Computed values

1. amorphous SiO2 with 4.1 OH per nm², inhibitor layer of p-toluidine (bound by toluidine + OH* → C7H8N* + H2O), 1.45 nm² cell: HSE06-D3(BJ)//r2SCAN+rVV10 (remark: r2SCAN+rVV10 missed its lab check on layers' densities and losses; one patch of a glass that a learned potential made; the full layer is unfavourable at 200 °C and 100 Pa; the slab has a lower form; this layer may not form) number of molecules per unit area at saturation (until sites run out or further molecules gain over 0.5 eV less than the first) 3.4 molecules per nm²
2. InP (F-43m) with a substitutional carbon concentration of 1.2×10²¹ cm⁻³ (6.25% of the phosphorus sublattice), periodic array of neutral dopants, at the undoped r2SCAN+rVV10 lattice, no spin-orbit coupling: HSE06 on r2SCAN geometries (remark: this method missed its lab check) optical bandgap increase with E$_{F}$ lowered rigidly in the undoped host bands to give the same hole count 0.536 eV, optical mass m$_{opt}$ of the pristine host in the rigid-band approximation (RBA) at equivalent hole doping 0.522 m_e, unscreened plasma energy of the undoped host in the rigid-band approximation at the same hole concentration 1.80 eV
3. RuCp2 adsorbed on Ru(0001) precovered with 5.0 O per nm², 1.59 nm² cell: rev-vdW-DF2 (remark: this method missed its lab check on clean surfaces) adsorption energy E$_{ads}$ (negative = bound) -1.03 eV, weakening of adsorption relative to the clean surface (positive if weaker) 0.11 eV
4. bare a-InGaZnO$_{4}$ surface, O atom (in OH; bonded to H, and to Ga and In of the surface) of reacted H2O (split into OH (on Ga and In) and H (on O)), coverage 0.86 per nm²: r2SCAN ΔSCF on r2SCAN+rVV10 geometries (remark: not checked against measurements; one small patch, and a learned potential made the glass; other products may be lower) E$_{B}$(O 1s) − E$_{B}$(O 1s of O bonded to 2 H in gas-phase H$_{2}$O) -1.47 eV, O 1s XPS shift due to initial-state effects, relative to O with 2 bonded H neighbors in H$_{2}$O vapor 1.85 eV, final-state contribution to the O 1s core-level shift relative to O bonded to 2 H in gas-phase H$_{2}$O -3.32 eV
5. gas-phase reaction Ge2H6 → GeH2(GeH3) + H: a collision-limit estimate on ωB97M(2)//PBE0-D3(BJ) (remark: not checked against measurements) log10 of the upper limit to the high-pressure-limit rate constant (s⁻¹) at 200 °C -20.7, log10 of the upper limit to the high-pressure-limit rate constant (s⁻¹) at 300 °C -14.0, log10 of the upper limit to the high-pressure-limit rate constant (s⁻¹) at 400 °C -9.3
6. In-Ga-Zn oxide (amorphous, 1:1:4 metal atomic ratio), Zn atom (bonded to 4 O; 2.40 Å from the defect) at interstitial H (charge +1; as a hydroxyl; nearest metals Zn at 2.3 Å, Zn at 2.4 Å, Zn at 2.4 Å, In at 2.5 Å and Zn at 2.6 Å): HSE06 on r2SCAN geometries (remark: such values missed their lab check; a learned potential made the glass; includes a lasting rearrangement of the glass) C_Q(⁶⁷Zn) 21.4 MHz
7. t-phase Hf$_{0.5}$Zr$_{0.5}$O$_{2}$ (P42/nmc) with 6.25% Mn (cation-site basis) and 3.12% compensating O vacancies (O-site basis), stress-free, one quasi-random Hf15Zr15Mn2O62 cell: r2SCAN+rVV10 (remark: not checked against measurements) average ion-clamped dielectric constant ε$_{∞}$ 4.89
8. decomposition of surface-bound HCO to surface-bound CO and hydrogen adatom on Pt(111): harmonic transition-state theory on rev-vdW-DF2 (remark: this method missed its lab check on barriers) log₁₀ of the forward rate constant k$_{f}$ (s⁻¹) at 200 °C 10.5, log₁₀ of the forward rate constant k$_{f}$ (s⁻¹) at 300 °C 10.8, log₁₀ of the forward rate constant k$_{f}$ (s⁻¹) at 400 °C 11.0, common logarithm of the rate constant of the back reaction in s⁻¹ per site, at 300 °C and unit coverages 1.5
9. rhombohedral LAO (R-3c), silicon substitutional on aluminum, charge +1, atom: O with 1 Si at 1.81 Å, 1 Al at 2.00 Å and 4 La at 2.54 to 2.86 Å, 1.8 Å from the defect: r2SCAN ΔSCF (remark: such values missed their lab check) O 1s core-level shift relative to the perfect crystal 0.48 eV, O 1s initial-state CLS vs. defect-free bulk 0.48 eV, screening contribution to the O 1s binding-energy shift with respect to the pristine crystal 0.00 eV
10. amorphous ternary oxide containing indium and zinc in a mole ratio of 1 to 3, O atom (neighbours In at 2.04 Å (which has 5 O), Zn at 2.04 Å (4 O), Zn at 2.05 Å (5 O), Zn at 2.43 Å (5 O), Zn at 2.45 Å (5 O)), defect-free, quenched sample 2, 1 eV broadening, energy scale calibrated to ZnO's measured peak: r2SCAN with half a core hole (remark: such values missed their lab check; a learned potential made the glass) O K-edge XANES onset energy at σ = 0.25 Mb 530.96 eV, center of gravity of the O K-edge absorption from 528 to 548 eV 538.21 eV, O K-edge absorption peak energy (single peak) 534.7 eV
11. C-doped monoclinic HfO$_{2}$ (P21/c) with 12.5% of cation sites substituted, stress-free, one quasi-random Hf28C4O64 cell: r2SCAN+rVV10 mean net Bader charge of C 2.36 e, mean net Bader charge of Hf 2.72 e, mean net Bader charge of O -1.34 e
12. amorphous Si3N4 with 4.3 F and 4.3 NH per nm², reaction Mo(CO)6 → MoC6O6* (in which the surface's Si-N bond parts), 1.16 nm² cell: r2SCAN+rVV10 (remark: its edge-sharing tetrahedra may be unusually reactive; one patch of a glass that a learned potential made; the slab has a lower form) length of the new O-Si bond in the product 1.66 Å, length of the new C-N bond in the product 1.34 Å
13. Si-terminated TiSi(210) (unit cell with b < c < a) with an adsorbed layer of CH$_{3}$, 0.97 nm² cell: rev-vdW-DF2 (remark: not checked against measurements) average chemisorption or physisorption energy per adsorbate at 1.0 per nm², negative if bound -2.07 eV
14. electron-attachment-induced cleavage of vapor-phase TaO(OH) into neutral Ta(OH) and the atomic oxygen anion: B2GP-PLYP-D3(BJ)//ωB97X-D3(BJ) (remark: not checked against measurements; spin-contaminated) thermochemical threshold E$_{th}$(0 K) 6.94 eV
15. ZrCuSi2 (P4/nmm), r2SCAN structure: PBEsol + Boltzmann transport with a constant relaxation time (remark: the same calculation in r2SCAN missed its lab check on Hall coefficients for a constant mean free path) ordinary low-field Hall coefficient R$_{H}$ for B ∥ a at 295 K (negative for electrons) 4.63 ×10⁻¹⁰ m³/C, low-field ordinary R$_{H}$ (295 K, H ∥ c) 0.288 ×10⁻¹⁰ m³/C, orientationally averaged weak-field ordinary Hall coefficient at 295 K 3.19 ×10⁻¹⁰ m³/C
16. H-terminated Si(110) (one H per surface Si atom), etch step (*Si)(*SiH)SiF2 + HF(g) + HF(g) → (*SiH)SiF3 + *SiH + HF(g) (HF breaking the Si-Si back bond, with a second HF as the proton's relay; once the site has reacted with 1 HF), 1.25 nm² cell: transition-state theory on HSE06-D3(BJ)//r2SCAN+rVV10 (remark: r2SCAN+rVV10 missed its lab check on barriers; a higher saddle may lie on the way) log10(k/s⁻¹) for barrier crossing from the adsorbed state at 25 °C -11.6, log10(k/s⁻¹) for barrier crossing from the adsorbed state at 250 °C -1.3, log10(k/s⁻¹) for barrier crossing from the adsorbed state at 600 °C 4.2